When the reaction Rh(acac)(cod)* → Rh(acac)* + cod* on Rh(211) precovered with 1.1 acac per nm² (1.78 nm² cell, acac: acetylacetonate, cod: 1,5-cyclooctadiene) is calculated with r2SCAN+rVV10//rev-vdW-DF2 (remark: the same calculation in rev-vdW-DF2 missed its lab check on clean surfaces' barriers; the barrier may be far too high, as the path may not begin at the reactant's lowest pose; close to its periodic image, so may depend on the cell's size; the clean surface was searched harder than the layer; DFT didn't follow the whole path; the slab's lower magnetic state isn't used), the ΔE$_a$,app (covered − clean), with gas-phase reference states is 0.65 eV.
When CH$_3$CH$_2$I* dissociation to CH$_2$CH$_2$I* + H* on F/Ru(0001) with 11.8 F atoms/nm² (1.02 nm² surface supercell) is calculated with optB88-vdW//rev-vdW-DF2 (remark: the same calculation in rev-vdW-DF2 missed its lab check on clean surfaces' barriers; the barrier may be far too high, as the path may not begin at the reactant's lowest pose; the clean surface's value is doubtful), the ΔE$_a$,app (covered − clean), with gas-phase reference states is 1.78 eV.
We ran rev-vdW-DF2 on the cleavage reaction N$_2$H$_4$(a) → 2 NH$_2$(a) on the N(CH$_3$)$_2$-covered Mo(110) facet (4.5 N(CH$_3$)$_2$ per square nanometre) (1.12 nm² surface supercell) (remark: this method missed its lab check on clean surfaces' barriers; the barrier may be too high, as the path starts above the reactants' lowest state; the layer rearranges into a higher form than its reference, and a lower one may exist) and found that its ΔE$_a$,app (covered − clean), with gas-phase reference states is 1.59 eV.
We ran rev-vdW-DF2 on SiH$_2$I$_2$(a) → SiHI$_2$(a) + H(a) on Si-terminated t-WSi$_2$(112) predosed to a coverage of 6.4 Br atoms/nm² (1.24 nm² surface supercell) (remark: this method missed its lab check on clean surfaces' barriers; the layer has a lower arrangement that the search missed; the surface itself rearranges; the layer rearranges into a higher form than its reference, and a lower one may exist; it binds differently on the clean surface) and found that its ΔE$_a$,app (covered − clean), with gas-phase reference states is 1.71 eV.
We ran optB88-vdW//rev-vdW-DF2 on MoO$_2$Br$_2$(a) → MoOBr$_2$(a) + O(a) on Si-terminated t-MoSi$_2$(112) predosed to a coverage of 19.4 Mo atoms/nm² (1.24 nm² surface supercell) (remark: the same calculation in rev-vdW-DF2 missed its lab check on clean surfaces' barriers; the barrier may be far too high, as the path may not begin at the reactant's lowest pose; the clean surface's value is doubtful) and found that its ΔE$_a$,app (covered − clean), with gas-phase reference states is -3.73 eV.
When the reaction Ni(EtCp)2* → Ni(cyclo[C(CHCH3)CHCHCHCH])(EtCp)* + H* on Ni/Si-terminated NiSi(111) precovered with 1.3 (EtCp) per nm² (1.54 nm² cell) is calculated with optB88-vdW//rev-vdW-DF2 (remark: the same calculation in rev-vdW-DF2 missed its lab check on clean surfaces' barriers; the clean surface's cell may differ in width), the ΔE$_a$,app (covered − clean), with gas-phase reference states is -0.15 eV.
When the reaction SiH2I2* → SiHI2* + H* on Si-terminated PtSi(011) (axes b < a < c) precovered with 15.8 Si per nm² (1.58 nm² cell) is calculated with optB88-vdW//rev-vdW-DF2 (remark: the same calculation in rev-vdW-DF2 missed its lab check on clean surfaces' barriers; the search may have missed a lower arrangement of the layer; it binds differently on the clean surface), the ΔE$_a$,app (covered − clean), with gas-phase reference states is 0.02 eV.
When the reaction NiCp(NO)* → Ni(Cp)* + NO* on Si-terminated NiSi2(111) precovered with 5.2 I per nm² (1.15 nm² cell) is calculated with r2SCAN+rVV10//rev-vdW-DF2 (remark: the same calculation in rev-vdW-DF2 missed its lab check on clean surfaces' barriers; it binds differently on the clean surface), the ΔE$_a$,app (covered − clean), with gas-phase reference states is 0.85 eV.
When the reaction Rh(Cp)* → Rh(cyclo[CCHCHCHCH])* + H* on Si-terminated MnP-type RhSi(011) (axes b < a < c) precovered with 15.2 Si per nm² (1.58 nm² surface supercell) is calculated with optB88-vdW//rev-vdW-DF2 (remark: the same calculation in rev-vdW-DF2 missed its lab check on clean surfaces' barriers; the surface itself rearranges; it binds differently on the clean surface), the ΔE$_a$,app (covered − clean), with gas-phase reference states is -0.43 eV.
We ran optB88-vdW//rev-vdW-DF2 on the reaction Ir(EtCp)(cod)* → Ir(cod)* + (EtCp)* on Ir(211) precovered with 5.5 H per nm² (1.82 nm² cell, cod: 1,5-cyclooctadiene) (remark: the same calculation in rev-vdW-DF2 missed its lab check on clean surfaces' barriers; the barrier may be far too high, as the path may not begin at the reactant's lowest pose; the clean surface was searched harder than the layer; DFT didn't follow the whole path; it binds differently on the clean surface) and found that its ΔE$_a$,app (covered − clean), with gas-phase reference states is 3.11 eV.
When the reaction Al(CH3)2Cl* → Al(CH3)Cl* + CH3* on Al-terminated θ-CuAl2(001) precovered with 3.8 (Cp) per nm² (1.83 nm² surface supercell) is calculated with optB88-vdW//rev-vdW-DF2 (remark: the same calculation in rev-vdW-DF2 missed its lab check on clean surfaces' barriers; the barrier may be far too high, as the path may not begin at the reactant's lowest pose; the layer rearranges into a higher form than its reference, and a lower one may exist; the search may have missed a lower arrangement of the layer; it binds differently on the clean surface; the clean surface's cell may differ in width), the ΔE$_a$,app (covered − clean), with gas-phase reference states is 1.55 eV.
When loss of CH$_3$ from adsorbed Al(CH$_3$)$_2$Cl, giving Al(CH$_3$)Cl* and CH$_3$*, on Al-terminated Al$_3$Ta(110) already carrying 3.6 N(CH$_3$)$_2$ per nm² (1.4 nm² surface supercell) is calculated with optB88-vdW//rev-vdW-DF2 (remark: the same calculation in rev-vdW-DF2 missed its lab check on clean surfaces' barriers; the layer rearranges into a higher form than its reference, and a lower one may exist; the clean surface was searched harder than the layer; the clean surface's value is doubtful), the ΔE$_a$,app (covered − clean), with gas-phase reference states is 0.86 eV.
We ran RPBE//rev-vdW-DF2 on the reaction AlH(CH3)2* → AlH(CH3)* + CH3* on Al/Ni-terminated NiAl(110) precovered with 2.4 dmap per nm² (1.64 nm² cell, dmap: 1-dimethylamino-2-propoxide) (remark: the layer has a lower arrangement that the search missed; it binds differently on the clean surface; the clean surface's cell may differ in width) and found that its ΔE$_a$,app (covered − clean), with gas-phase reference states is 0.28 eV.